CaCu₅Ga₇ intermetallic (Imm2, no. 44) by r2SCAN => formation enthalpy -0.2 eV per atom